Computed values

Task: estimate the r2SCAN+rVV10 result for the reaction F* + H* → HF(g) (recombinative desorption) at two top atoms that face each other across a trough (Ge-F and Sn-H) on H-covered Ge(110) surface, apart from the reacting sites (surface supercell of 1.36 nm²).
Answer: TS distance between the F and H atoms that become bonded 1.12 Å, d(Sn–H) at the TS (bond cleaved) 2.09 Å, d(Ge–F) at the TS (bond cleaved) 2.05 Å and lower bound on the imaginary frequency of the transition state 325 1/cm